DFT results

At the hybrid DFT (HSE06) level, an O atom (bonded to 1 H at 0.96 Å and 1 Si at 1.60 Å with an angle of 120°; 3.9 Å from the defect's centre; 3.4 Å into the amorphous SiO2 from the interface at the Si face (0001) of 4H-SiC) at interstitial H (charge -1; 4.7 Å into the amorphous SiO2 from the interface at the C face (000-1) of 4H-SiC) in a stack of 4H-SiC with SiO2 films on its polar faces (remark: one small model of the interface) shows an O IAO charge (ground state) of -0.85 e.